First-principles data

DFT-r2SCAN gives Cu4Hf7S16 (R-3m, no. 166) a bulk modulus B of 78 GPa. Measurements on CsNO3 (P31) find a bulk modulus of 19.2 GPa. DFT-PBEsol predicts that cubic CsNO3 has a bulk modulus B of 17 GPa. DFT-r2SCAN gives Hf3SnC2Sb (R3m, no. 160) a bulk modulus B of 58 GPa. DFT-r2SCAN predicts that Ru2AlSi (Fm-3m) has a bulk modulus B of 259 GPa. r2SCAN+rVV10 predicts that MgBeSn2As4 (I-4, no. 82) has a bulk modulus B of 62 GPa. DFT-r2SCAN predicts that Nb3Os2Ir3 (P42/n) has a bulk modulus B of 298 GPa. DFT-r2SCAN predicts that CsCl-type NiBe has a bulk modulus B of 200 GPa. DFT-r2SCAN gives Ba3GaN3 (P63/m, no. 176) a bulk modulus B of 45 GPa. DFT-r2SCAN gives LiCuGa2S4 (I-42m, no. 121) a bulk modulus B of 68 GPa. DFT-r2SCAN gives NaBa6GdZr2Ti6O24 (Cm, no. 8) a bulk modulus B of 128 GPa. r2SCAN+rVV10 predicts that olivine-type CaYGaO4 (Pnma) has a bulk modulus B of 132 GPa. DFT-r2SCAN gives PbHfO4 (P21212, no. 18) a bulk modulus B of 139 GPa. DFT-r2SCAN gives NaCuAl2Si (I4/mmm, no. 139) a bulk modulus B of 58 GPa. r2SCAN+rVV10 predicts that spinel Y2ZnSe4 has a bulk modulus B of 63 GPa. r2SCAN+U gives α-Eu2Mo3O12 a bulk modulus B of 72 GPa. DFT-r2SCAN predicts that HfTi5N5 (C2/m, no. 12) has a bulk modulus B of 248 GPa.